RPBE run on diffusive transport of ruthenium along the Σ5[001](310) symmetric tilt GB in molybdenum (bcc) (remark: the same calculation in r2SCAN missed its lab check) finished: energy barrier for Ru interstitial or interstitialcy migration along [001] = 0.80 eV, energy barrier for Ru interstitial or interstitialcy migration along [1-30] = 0.80 eV